Computed values

[PBE+D3(BJ)] AlBN2 (No. 187), 8 GPa: lattice constant a = 2.842 Å, lattice constant c = 5.886 Å, density = 2.653 g/cm³, mean distance to the nearest neighbour = 1.641 Å, shortest distance from N to its first shell of neighbours = 1.641 Å, longest distance from N to its first shell of neighbours = 1.641 Å
[PBE] FeCd15Al4 (R3): lattice constant a = 10.98 Å, lattice constant c = 12.21 Å
[PBEsol] CaZrMn2Co2 (No. 44), +2% equibiaxial strain in (001): lattice constant a = 5.079 Å, lattice constant b = 5.160 Å, lattice constant c = 6.699 Å, density = 6.792 g/cm³, mean distance to the nearest neighbour = 2.561 Å, shortest distance from Zr to its first shell of neighbours = 2.761 Å
[PBE] Cs2BaZrS4 (No. 164), 1 GPa: lattice constant a = 4.071 Å, lattice constant c = 16.87 Å, density = 4.270 g/cm³, mean distance to the nearest neighbour = 2.981 Å, shortest distance from Zr to its first shell of neighbours = 2.691 Å, longest distance from Zr to its first shell of neighbours = 2.691 Å
[LDA] TiH (P42/mmc), at 10 GPa: lattice constant a = 2.816 Å, lattice constant c = 4.475 Å, density = 4.575 g/cm³, mean distance to the nearest neighbour = 1.798 Å
[PBE] W2VCrN4 (No. 25), +2% uniaxial strain parallel to [100]: lattice constant a = 2.861 Å, lattice constant b = 11.05 Å, lattice constant c = 4.808 Å, density = 11.51 g/cm³, mean distance to the nearest neighbour = 2.113 Å, shortest distance from N to its first shell of neighbours = 2.075 Å
[rev-vdW-DF2] ordered WTiSe0.5S0.5Te3 (No. 6), +1.5% equibiaxial strain in (001): lattice constant a = 6.203 Å, lattice constant b = 3.571 Å, lattice constant c = 13.73 Å, density = 7.321 g/cm³, mean distance to the nearest neighbour = 2.625 Å, shortest distance from Te to its first shell of neighbours = 2.745 Å
[LDA] CsHgSbSe3 (No. 36), +1% equibiaxial strain in (100): lattice constant a = 4.194 Å, lattice constant b = 15.39 Å, lattice constant c = 11.21 Å, density = 6.350 g/cm³, mean distance to the nearest neighbour = 2.777 Å, shortest distance from Cs to its first shell of neighbours = 3.533 Å